[r²SCAN] Ru2Al3 [No. 139], Ru-site K: Bader charge on K = 0.44 e, K magnetic moment = 0.04 μ_B, defect relaxation volume = 17.4 Å3, closest K-Ru contact = 2.75 Å, closest K-Al contact = 2.76 Å
[r2SCAN+rVV10] perovskite BaZrO3 with 1 Mg and 1 W both substituting for Zr per 8 formula units, space group C2/m, lowest-energy configuration sampled, fully relaxed at zero pressure (remark: not checked against measurements; its symmetry isn't settled): average distance from Ba to its bonded neighbors = 2.939 Å, d_min of Ba bonds = 2.851 Å, Ba-site ECoN = 11.8, greatest distance of any Ba atom from its ideal site = 0.11 Å, average distance from Zr to its bonded neighbors = 2.091 Å, d_min of Zr bonds = 2.056 Å
[r2SCAN+rVV10] SiO2 layer on Si0.75Ge0.25(110) strained to match silicon in-plane, Si dangling bond (backed by three Si, a centre of the Pb family) near the interface, 0.9 Å into the Si0.75Ge0.25 from interface 1, total charge 0, reaction: Si• + HCl → Si-Cl + H (remark: one path at one site in one model; not checked against measurements): E(separated products) − E(separated reactants) = 0.50 eV
[PBE0-D3(BJ)//ωB97X-D3(BJ)] gas-phase protolysis RuCp2 + PH3 → Ru(PH2)Cp + CpH (remark: the same calculation in ωB97M-V missed its lab check on transition metals' reaction enthalpies): ΔH of reaction at 298 K = 244.2 kJ mol⁻¹
[RPBE//rev-vdW-DF2] Al(CH3)2Cl on the Al/Cu-terminated (101) facet of the θ phase of CuAl2 (remark: the same calculation in rev-vdW-DF2 missed its lab check): adsorption energy E_ads (negative = bound) = -0.47 eV, formation energy w.r.t. Al(s) + CH4(g) + HCl(g) + H2(g) = -0.22 eV
[harmonic transition-state theory on RPBE//rev-vdW-DF2] reaction Al(CH3)2Cl* → Al(CH3)Cl* + CH3* on Al/Ni-terminated NiAl(110) precovered with 2.4 dmap per nm², 1.64 nm² cell, dmap: 1-dimethylamino-2-propoxide (remark: the layer has a lower arrangement that the search missed; the barrier may be too high, as the path starts above the reactants' lowest state; the layer rearranges into a higher form than its reference, and a lower one may exist; may be too fast, as any rise to the separated fragments isn't counted): log10 of the rate constant of the forward reaction in s⁻¹ at 200 °C = 6.0, log10 of the rate constant of the forward reaction in s⁻¹ at 300 °C = 7.1, log10 of the rate constant of the forward reaction in s⁻¹ at 400 °C = 7.9
[r2SCAN + T-matrix and Boltzmann transport] ZnInGaO4 (indium gallium zinc oxide) [No. 160], Ga-site Co, ordered configuration, charge state 0, spin S = 2/2, n_def = 1 × 10²⁰ cm⁻³ (remark: this method missed its lab check; leaves out scattering by the defect's spin or reorientation; the real, disordered material conducts heat much less well): average phonon-defect scattering rate at 0.5 THz due to force-constant changes only = 0.0020 ns⁻¹, average phonon-defect scattering rate at 1 THz due to force-constant changes only = 0.027 ns⁻¹, average phonon-defect scattering rate at 1.5 THz due to force-constant changes only = 0.14 ns⁻¹, average phonon-defect scattering rate at 2 THz due to force-constant changes only = 0.43 ns⁻¹
[PBEsol] bare (0001) surface of β-Si3N4, band of the C-H stretch of CH3 bonded to Si (the lower in wavenumber of 2 such; one mode per cell) at the reacting site after the step SiMe3(NMe2) → SiMe3* + NMe2*, cell area 1.5 nm² (remark: not checked against measurements; the product may have lower forms): integrated IR absorption intensity per cell, polarised along the surface normal = 4.8 km/mol